Computed values

Formula & Case & Method & Remark & Result \\
\hline
Au at the coincidence interface of Mo(110) with bcc Ta(110) & one solute atom per 0.63 nm², matched at 9:8 surface cells, rotated by 19.5°, Ta strained by 1.1% and 1.1% & DFT (PBEsol) & the same calculation in r2SCAN missed its lab check; an idealized interface, with no sites tried inside the Ta; an atom of the conductor has entered the other material & change in Griffith work of interfacial separation per solute atom (Rice-Wang, negative if embrittling), solute on the molybdenum fracture surface -1.80 eV \\
Si_Ni substitution at the metastable configuration of the coincidence-site-lattice interface between NiAl(110) and N-terminated wurtzite AlN(000-1) & one solute atom per 0.93 nm², matched at 8:11 surface cells, rotated by 12.4°, AlN strained by 3.7% and -2.7% & DFT (PBEsol) & the same calculation in r2SCAN missed its lab check; an idealized interface, with no sites tried inside the AlN; the clean interface may be only metastable; the conductor would break within itself first; the fracture surfaces are metastable; includes a transfer of charge that parted faces wouldn't have & solute-induced change in the work of separation per solute atom in the Rice-Wang model, solute on the AlN side after fracture (negative = embrittling) -3.96 eV \\
Co at the Mo(110)/TiN(001) coincidence interface & one solute atom per 0.84 nm², matched at 12:10 surface cells, rotated by 26.2°, TiN strained by -1.9% and -4.1% & DFT (PBEsol) & the same calculation in r2SCAN missed its lab check; an idealized interface, with no sites tried inside the TiN; the fracture surfaces are metastable & change in Griffith work of interfacial separation per solute atom (Rice-Wang, negative if embrittling), solute on the molybdenum fracture surface -0.10 eV \\
Mg segregated to the coincidence interface between Ru(0001) and O-terminated alpha-quartz SiO2(0001) & one solute atom per 0.82 nm², matched at 13:4 surface cells, rotated by 13.9°, SiO2 strained by -0.9% and -0.9% & DFT (PBEsol) & the same calculation in r2SCAN missed its lab check; an idealized interface, with no sites tried inside the SiO2; a lower, rearranged form isn't counted; the fracture surfaces are metastable; the bare oxygen-rich face may have a lower form & change in Griffith work of interfacial separation per solute atom (Rice-Wang, negative if embrittling), solute on the ruthenium fracture surface 1.53 eV \\
nickel at the coincidence-lattice interface between Cu(111) and the N-terminated (000-1) face of wurtzite-structure AlN & one solute atom per 0.72 nm², matched at 13:9 surface cells, rotated by 13.9°, AlN strained by -2.2% and -2.2% & DFT (PBEsol) & the same calculation in r2SCAN missed its lab check; an idealized interface, with no sites tried inside the AlN; the cell's two interfaces act on each other across the thin layer; the conductor would break within itself first; the fracture surfaces are metastable; includes a transfer of charge that parted faces wouldn't have & solute-induced change in the work of separation per solute atom in the Rice-Wang model, solute on the AlN side after fracture (negative = embrittling) -1.05 eV \\
Ru substituted for Co in the [1-10]-tilt Σ9 (221) symmetric grain boundary of fluorite CoSi2 & one solute atom per 1.27 nm² & DFT (PBEsol) & not checked against measurements; the fracture surfaces are metastable & Rice-Wang strengthening energy per solute atom (positive = strengthening, negative = embrittling), solute left at its as-cleaved site 0.25 eV \\
interstitial Cu at the Σ5 (210)[001] symmetric tilt grain boundary in rock-salt TiN & one solute atom per 0.80 nm² & DFT (r2SCAN) & not checked against measurements & change in Griffith work of interfacial separation per solute atom (Rice-Wang, negative if embrittling), solute at the energetically preferred site on either fracture surface 0.32 eV; change in work of separation per unit area (solute at its most stable site on either fracture surface) 0.06 J m-2; ΔE_seg,surf vs interstitial site in bulk TiN, most stable site on either fracture surface, negative if bound -6.60 eV \\
Zn at the fcc Cu Σ19(331)[1-10] symmetric tilt grain boundary & one solute atom per 1.11 nm² & DFT (r2SCAN) & only its sign was checked against measurements & change in Griffith work of interfacial separation per solute atom (Rice-Wang, negative if embrittling), solute at the energetically preferred site on either fracture surface -0.23 eV; change in work of separation per unit area (solute at its most stable site on either fracture surface) -0.03 J m-2 \\
Ru substituting for Ni at the Σ5 (310)[001] symmetric tilt grain boundary in fluorite NiSi2 & one solute atom per 0.92 nm² & RPBE & not checked against measurements; the fracture surfaces are metastable; the cut leaves faces that lie above the crystal's plain ones & change in Griffith work of interfacial separation per solute atom (Rice-Wang, negative if embrittling), solute at the energetically preferred site on either fracture surface 0.23 eV \\
ruthenium substituted for silicon at the (114)[1-10] symmetrical tilt grain boundary in C11b-structured MoSi2 & one solute atom per 0.81 nm² & DFT (r2SCAN) & not checked against measurements; may not be fully relaxed; the host has moments that may be an artifact; the fracture surfaces are metastable & change in Griffith work of interfacial separation per solute atom (Rice-Wang, negative if embrittling), solute at the energetically preferred site on either fracture surface 1.34 eV; change in work of separation per unit area (solute at its most stable site on either fracture surface) 0.26 J m-2; surface binding energy of the solute with respect to a substitutional site in bulk MoSi2, most stable site on either fracture surface, negative for binding -2.72 eV \\
cobalt substituted for silicon at the (112)[1-10] symmetrical tilt grain boundary in C11b-structured WSi2 & one solute atom per 0.82 nm² & DFT (PBEsol) & not checked against measurements & Rice-Wang strengthening energy per solute atom (positive = strengthening, negative = embrittling), solute left at its as-cleaved site 0.74 eV \\
Cl segregated at the Σ5 (210)[001] symmetric tilt grain boundary in fcc Au & one solute atom per 0.76 nm² & RPBE & only its sign in r2SCAN was checked against measurements & Rice-Wang strengthening energy per solute atom (positive = strengthening, negative = embrittling), solute left at its as-cleaved site -1.28 eV \\
Ru at the Mo(110)/TaN(0001) coincidence interface with Ta-terminated WC-type TaN & one solute atom per 1.05 nm², matched at 15:14 surface cells, rotated by 0.4°, TaN strained by 1.4% and -0.7% & DFT (r2SCAN) & this method missed its lab check; an idealized interface, with no sites tried inside the TaN; the host has moments that may be an artifact & change in Griffith work of interfacial separation per solute atom (Rice-Wang, negative if embrittling), solute on the molybdenum fracture surface -0.02 eV; work of separation with solute minus that without, per area (solute on the Mo side of the fracture) 0.00 J m-2 \\
Hf at the coincidence interface of Mo(110) with Ru(0001) & one solute atom per 1.05 nm², matched at 15:16 surface cells, rotated by 24.7°, Ru strained by 3% and 0.9% & DFT (PBEsol) & the same calculation in r2SCAN missed its lab check; an idealized interface, with no sites tried inside the Ru & change in Griffith work of interfacial separation per solute atom (Rice-Wang, negative if embrittling), solute on the molybdenum fracture surface -0.42 eV \\
Ar solute atom in the [001]-tilt Σ5 (210) symmetric grain boundary of bcc Mo & one solute atom per 0.89 nm² & RPBE & only its sign in r2SCAN was checked against measurements & Rice-Wang strengthening energy per solute atom (positive = strengthening, negative = embrittling), solute left at its as-cleaved site -6.51 eV \\
Al solute atom in the [001]-tilt Σ5 (210) symmetric grain boundary of bcc W & one solute atom per 0.90 nm² & RPBE & only its sign in r2SCAN was checked against measurements & change in Griffith work of interfacial separation per solute atom (Rice-Wang, negative if embrittling), solute at the energetically preferred site on either fracture surface -1.05 eV \\
zirconium at the coincidence-lattice interface between the (111) face of Cu and the (0001) face of Ru & one solute atom per 0.72 nm², matched at 13:12 surface cells, rotated by 16.1°, Ru strained by -2.7% and -2.7% & DFT (PBEsol) & the same calculation in r2SCAN missed its lab check; an idealized interface, with no sites tried inside the Ru; the conductor would break within itself first & change in Griffith work of interfacial separation per solute atom (Rice-Wang, negative if embrittling), solute on the ruthenium fracture surface 0.02 eV \\
Ti at the coincidence interface between Ru(0001) and β-Si3N4(0001) & one solute atom per 1.58 nm², matched at 25:3 surface cells, rotated by 30°, Si3N4 strained by 2.6% and 2.6% & RPBE & the same calculation in r2SCAN missed its lab check; an idealized interface, with no sites tried inside the Si3N4; the fracture surfaces are metastable; includes a transfer of charge that parted faces wouldn't have & solute-induced change in the work of separation per solute atom in the Rice-Wang model, solute on the Si3N4 side after fracture (negative = embrittling) 1.30 eV \\
Ru at the coherent interface of Rh(111) with Ru(0001) & one solute atom per 0.75 nm², matched at 1:1 surface cells, rotated by 0°, Ru strained by -0.6% and -0.6% & RPBE & the same calculation in r2SCAN missed its lab check; an idealized interface, with no sites tried inside the Ru; the conductor would break within itself first & change in Griffith work of interfacial separation per solute atom (Rice-Wang, negative if embrittling), solute on the ruthenium fracture surface 1.16 eV \\
C54 TiSi2(001)/wurtzite AlN(000-1) (N-terminated) coincidence interface with Cl at a substitutional Si site & one solute atom per 0.79 nm², matched at 4:9 surface cells, rotated by 0.1°, AlN strained by 2.5% and 1.9%, with a the shortest axis and c the longest & RPBE & the same calculation in r2SCAN missed its lab check; an idealized interface, with no sites tried inside the AlN; may depend strongly on the coverage; the conductor would break within itself first; the fracture surfaces are metastable & solute-induced change in the work of separation per solute atom in the Rice-Wang model, solute on the TiSi2 side after fracture (negative = embrittling) -2.75 eV \\
tantalum at the coincidence-lattice interface between the (111) face of Cu and the (0001) face of Ti & one solute atom per 0.66 nm², matched at 4:3 surface cells, rotated by 30°, Ti strained by -0.6% and -0.6% & DFT (PBEsol) & the same calculation in r2SCAN missed its lab check; an idealized interface, with no sites tried inside the Ti; the conductor would break within itself first & change in Griffith work of interfacial separation per solute atom (Rice-Wang, negative if embrittling), solute on the titanium fracture surface 1.50 eV \\
S at the coincidence interface of Cu(111) with W(110) & one solute atom per 1.11 nm², matched at 10:8 surface cells, rotated by 5.3°, W strained by -0.3% and -2.3% & DFT (r2SCAN) & this method missed its lab check; an idealized interface, with no sites tried inside the W; the conductor would break within itself first & change in Griffith work of interfacial separation per solute atom (Rice-Wang, negative if embrittling), solute on the copper fracture surface -1.66 eV; work of separation with solute minus that without, per area (solute on the Cu side of the fracture) -0.24 J m-2 \\
Ta substituting for Co at the coincidence interface of Si-terminated CoSi2(111) with Ta-terminated WC-type TaN(0001) & one solute atom per 0.86 nm², matched at 7:12 surface cells, rotated by 10.9°, TaN strained by -2.2% and -2.2% & RPBE & the same calculation in r2SCAN missed its lab check; an idealized interface, with no sites tried inside the TaN; the conductor would break within itself first & solute-induced change in the work of separation per solute atom in the Rice-Wang model, solute on the TaN side after fracture (negative = embrittling) 2.28 eV \\
interstitial C at the metastable form of the coincidence interface of Si-terminated NiSi2(111) with O-terminated α-quartz SiO2(0001) & one solute atom per 0.88 nm², matched at 7:4 surface cells, rotated by 19.1°, SiO2 strained by 2.4% and 2.4% & RPBE & the same calculation in r2SCAN missed its lab check; an idealized interface, with no sites tried inside the SiO2; the partner has distorted; the clean interface may be only metastable; the conductor would break within itself first; the fracture surfaces are metastable; the bare oxygen-rich face may have a lower form & solute-induced change in the work of separation per solute atom in the Rice-Wang model, solute on the NiSi2 side after fracture (negative = embrittling) -0.43 eV \\
cobalt at the coincidence-lattice interface between Ir(111) and the N-terminated (000-1) face of wurtzite-structure AlN & one solute atom per 0.77 nm², matched at 4:3 surface cells, rotated by 30°, AlN strained by 1% and 1% & DFT (PBEsol) & the same calculation in r2SCAN missed its lab check; an idealized interface, with no sites tried inside the AlN; the fracture surfaces are metastable & change in Griffith work of interfacial separation per solute atom (Rice-Wang, negative if embrittling), solute on the iridium fracture surface -1.48 eV \\
B substituting for Si at the coincidence interface of tetragonal MoSi2(110) with TiN(001) & one solute atom per 1.06 nm², matched at 6:12 surface cells, rotated by 1.7°, TiN strained by 2.7% and -3.8% & DFT (PBEsol) & the same calculation in r2SCAN missed its lab check; an idealized interface, with no sites tried inside the TiN & solute-induced change in the work of separation per solute atom in the Rice-Wang model, solute on the TiN side after fracture (negative = embrittling) 2.59 eV \\
F interstitial at the coincidence-site interface between NiSi2(111) (Si-terminated) and TiN(111) (N-terminated) & one solute atom per 0.88 nm², matched at 7:12 surface cells, rotated by 10.9°, TiN strained by -2.8% and -2.8% & DFT (PBEsol) & the same calculation in r2SCAN missed its lab check; an idealized interface, with no sites tried inside the TiN; the fracture surfaces are metastable; the conductor would break within itself first & solute-induced change in the work of separation per solute atom in the Rice-Wang model, solute on the NiSi2 side after fracture (negative = embrittling) -2.02 eV \\
Cu_Si at the CoSi2(111)/3C-SiC(111) coincidence interface with Si termination on both sides & one solute atom per 1.10 nm², matched at 9:13 surface cells, rotated by 13.9°, SiC strained by 1.5% and 1.5% & RPBE & the same calculation in r2SCAN missed its lab check; an idealized interface, with no sites tried inside the SiC & solute-induced change in the work of separation per solute atom in the Rice-Wang model, solute on the CoSi2 side after fracture (negative = embrittling) 0.17 eV \\
NiAl(110)/SiO2(0001) coincidence interface (α-quartz, O-terminated), Mo on Al site & one solute atom per 1.74 nm², matched at 15:8 surface cells, rotated by 30°, SiO2 strained by 2.9% and 0.8% & RPBE & the same calculation in r2SCAN missed its lab check; an idealized interface, with no sites tried inside the SiO2; the partner has distorted; the conductor would break within itself first; the fracture surfaces are metastable; the bare oxygen-rich face may have a lower form & solute-induced change in the work of separation per solute atom in the Rice-Wang model, solute on the NiAl side after fracture (negative = embrittling) 0.10 eV \\
Al at the Ru(0001)/TiN(001) coincidence interface & one solute atom per 1.01 nm², matched at 16:11 surface cells, rotated by 4.3°, TiN strained by 3.1% and -0.2% & RPBE & the same calculation in r2SCAN missed its lab check; an idealized interface, with no sites tried inside the TiN & solute-induced change in the work of separation per solute atom in the Rice-Wang model, solute on the TiN side after fracture (negative = embrittling) 2.24 eV \\
H at the coherent interface of Cu(111) with two sheets of h-BN & one solute atom per 0.66 nm², matched at 1:1 surface cells, rotated by 0°, BN strained by 0.7% and 0.7% & r2SCAN+rVV10 & the same calculation in r2SCAN missed its lab check; an idealized interface, with no sites tried inside the BN; may not be fully relaxed; includes a transfer of charge that parted faces wouldn't have & solute-induced change in the work of separation per solute atom in the Rice-Wang model, solute on the BN side after fracture (negative = embrittling) 2.47 eV; solute-induced change in the work of separation per unit area, with the solute left on the BN fracture surface 0.60 J m-2 \\
interstitial B at the metastable form of the coincidence interface of Al-terminated θ-CuAl2(001) with N-terminated WC-type TaN(0001) & one solute atom per 1.08 nm², matched at 3:15 surface cells, rotated by 15°, TaN strained by 0.1% and -3.7% & DFT (PBEsol) & the same calculation in r2SCAN missed its lab check; an idealized interface, with no sites tried inside the TaN; the clean interface may be only metastable; a lower structure may exist; the fracture surfaces are metastable; the conductor would break within itself first & solute-induced change in the work of separation per solute atom in the Rice-Wang model, solute on the CuAl2 side after fracture (negative = embrittling) -0.10 eV \\